Simulation summary

[Tersoff (force field)] SiGe (P-6m2), +2% uniaxial strain along [11-20]: strain energy per atom = 3.840 meV/atom, σ (uniaxial, tension positive) = 2.899 GPa
[PET-MAD-S 1.6 (machine-learned potential)] hexagonal MoP (P-6m2), under biaxial strain of -1.5% in the (0001) plane, other dimensions fixed: strain energy per atom = 8.620 meV/atom, mean in-plane stress (negative in compression) = -6.557 GPa
[SevenNet-l3i5 (machine-learned potential)] monoclinic Ta3NbN4O4 (Cm), -2% (100) biaxial strain: strain energy per atom = 9.984 meV/atom, mean in-plane stress (negative in compression) = -5.769 GPa
[r2SCAN meta-GGA] orthorhombic Ga3PSb2 (Imm2), -2.4% (010) biaxial strain: strain energy per atom = 13.39 meV/atom, mean in-plane stress (negative in compression) = -3.494 GPa
[DFT (PBEsol)] Ba3ZrTi2O9 (Pmm2), +1% uniaxial strain along [001]: strain energy per atom = 0.526 meV/atom, σ (uniaxial, tension positive) = 1.487 GPa
[r2SCAN meta-GGA] orthorhombic Pb3Sn3STe5 (Pmmm), -0.75% uniaxial strain parallel to [001]: strain energy per atom = 0.303 meV/atom, σ (uniaxial, tension positive) = -0.395 GPa
[GFN1-xTB (tight binding)] rhombohedral In2Ga3N5 (R3m), +2% (0001) biaxial strain: strain energy per atom = 5.898 meV/atom, mean in-plane stress (negative in compression) = 3.154 GPa
[DFT (PBE)] rhombohedral InAlPSb (R3m), +1% uniaxial strain parallel to [11-20]: strain energy per atom = 0.653 meV/atom, σ (uniaxial, tension positive) = 0.735 GPa